First-principles data

| formula | symmetry | case | measured | theory | remark | result |
|---|---|---|---|---|---|---|
| WSiO4 | I41md | (110) surface, 4.3 Å film | - | MACE-MPA-0 (machine-learned potential) | - | surface energy per unit area 0.64 J/m2 |
| monoclinic Pt₃CrSe₈ | P2/m | atomically thin sheet, 1L | - | LDA | - | net magnetic moment μ 0.21 μB per atom |
| Cs2Au2I3Br3 | Fmm2 | - | - | GGA-PBEsol | - | ΔE_mix vs. I4/mmm CsAuBr₃ and I4/mmm CsAuI₃ 0.680 meV/atom |
| KNbO3 | Amm2 | - | - | HSEsol | - | calculated largest gap near E_F 3.458 eV; calculated energy separation between the highest filled and lowest empty states 3.458 eV |
| trigonal MoTiN₂ | P3̄m1 | - | - | GGA-PBE | - | density of states within about 0.2 eV of the Fermi energy 0.275 states/eV per atom; mean Fermi speed 3.686 10⁵ m/s |
| monoclinic In₂Sn₂Au | C2 | Li_Au defect (site 1 of 2), 1 out of 6 | - | r²SCAN | - | density of states within about 0.4 eV of the Fermi energy 0.387 states/eV per atom |
| orthorhombic Ta₂TiSi₆ | C222 | - | - | GGA-PBE | without LO-TO splitting | highest optical phonon frequency at Γ 406 1/cm |
| (112̄0) trigonal Bi₂Mg₂Ca surface | P3̄m1 | 9.6 Å thick | - | r²SCAN | - | electron affinity 3.29 eV |
| diaspore (HAlO2) | Pnma | (010) surface, 4.3 Å film | HAlO2 (boehmite, Cmcm): mean surface energy 0.5 J/m² | WC | doubtful: it includes the strain energy of another functional's geometry | surface energy per unit area 2.23 J/m2 |
| hexagonal Y₃LiS₃Te₂ | P6̄2m | - | - | GGA-PBE | doubtful | conduction-band effective mass 1.19 m₀ |
| rhombohedral Ag₄BaSb₂ | R3̄m | V_Ag⁰ defect (7-fold site), 28-atom supercell, referenced to the pure elements | - | GGA-PBE | doubtful: it includes the strain energy of another functional's geometry | E_f 0.24 eV |
| θ-CuAl₂ | I4/mcm | V_Al⁰ defect, 24 atoms per supercell | - | LDA | - | density of states within about 0.4 eV of the Fermi energy 0.360 states/eV per atom |